{"formula": "C16H28Co2N2O22P4", "sg": "P-1", "xc": "r2SCAN+rVV10", "E_hull [meV per atom]": 158, "cohesive energy [eV per atom]": 4.74, "ρ [g/cc]": 2.08}
{"formula": "Fr2SiS4", "sg": "C2/m", "xc": "hybrid DFT (HSE06)", "calculated smallest direct band-gap energy E_g,dir [eV]": 3.75, "calculated E_g^SOC [eV]": 3.72, "calculated direct band gap with SOC [eV]": 3.73}
{"formula": "Pt₂PdGa", "sg": "No. 69", "xc": "DFT (r2SCAN)", "density of states at the Fermi level with spin-orbit coupling [per eV per atom]": 0.60}
{"formula": "Y₆RuGa₂", "sg": "No. 189", "xc": "DFT (r2SCAN)", "principal EFG component V_zz at the Ru site [×10²¹ V/m²]": 4.52, "Ru quadrupolar asymmetry parameter η_Q": 0.00, "Ru quadrupolar coupling constant C_Q (absolute value) [MHz]": 50.3, "maximum ruthenium nuclear quadrupole resonance (NQR) frequency [MHz]": 15.1, "principal EFG component V_zz at the Ga site [×10²¹ V/m²]": 2.03, "Ga quadrupolar asymmetry parameter η_Q": 0.00}